| Formula | Symmetry | System | Theory | Remark | Substitution energy [eV] |
|---|---|---|---|---|---|
| 4Hb-tantalum(IV) sulfide | - | Cd at the Ta position (site 2 of 2), 1 in 12 | BEEF-vdW | - | 3.62 |
| In3SeF7 | - | Br at the F position (site 1 of 3) in a sheet, 1 in 21 | LDA | doubtful: it includes the strain energy of another functional's geometry | 1.60 |
| MgHgZn2Se4 | I-42m | I substituting for Se, 1 in 16 | r2SCAN+D3(BJ)-ATM | doubtful: it includes the strain energy of another functional's geometry | 1.28 |
| Zn2AlTe4 | P-42m | Ni substituting for Zn, 1 in 8 | HSE06 | doubtful: it includes the strain energy of another functional's geometry | 0.70 |
| ScNiGa4 | P21/m | In at the Ga position (2-fold site), 1 in 16 | r2SCAN+rVV10+SOC | doubtful: it includes the strain energy of another functional's geometry | 0.53 |
| AgNCO | P21/m | Sn at the N position, 1 in 8 | LDA | doubtful: it includes the strain energy of another functional's geometry | 3.16 |
| LN-type zinc metatitanate | - | Ir at the Ti position, 1 in 8 | MACE-MPA-0 (machine-learned potential) | - | 7.65 |
| Ga6P5As | P31m | N substituting for P (site 1 of 2), 1 in 15 | LDA | doubtful: it includes the strain energy of another functional's geometry | 0.53 |
| ZrSnS4 | Pmn21 | In at the Sn position, 1 in 4 | SevenNet-0 (machine-learned potential) | doubtful: it includes the strain energy of another functional's geometry | 0.23 |
| Co2AlSi2 | P-3m1 | Sb at the Co position, 1 in 12 | LDA | doubtful: it includes the strain energy of another functional's geometry | 5.40 |
| α-As2Te3 | C2/m | Cd substituting for Te (site 3 of 3), 1 in 18 | SevenNet-0 (machine-learned potential) | doubtful: it includes the strain energy of another functional's geometry | 0.30 |
| germanium ditelluride | I-42d | B at the Ge position, 1 in 16 | PBEsol | - | 0.84 |
| Pt3In2 | P63/mmc | Sb at the In position (site 3 of 3), 1 in 16 | PBEsol | - | 0.53 |
| Sn2GeSi9 | Pmm2 | P at the Si position (site 4 of 9), 1 in 36 | PBEsol | doubtful | 0.05 |
| TiV5Pd2 | P-4m2 | Ta at the Ti position, 1 in 4 | r2SCAN+SOC | - | 0.47 |
| chalcopyrite copper aluminum telluride | - | Au at the Al position, 1 in 10 | r²SCAN | doubtful | 1.67 |